Simulation summary

Task: estimate the r²SCAN+D4 result for rhombohedral Ba₄SSe₃ in R3̄m.
Answer: volume 35.5 Å³ per atom

Q: What does optB88-vdW give for monoclinic Ti₂TaSi₃ (titanium tantalum silicide) in P2/m?
A: The volume is 15.1 Å³ per atom.